{"formula": "SrCuSb2", "sg": "P4/nmm", "xc": "r2SCAN", "magnetic moment per atom [μB per atom]": 0.00}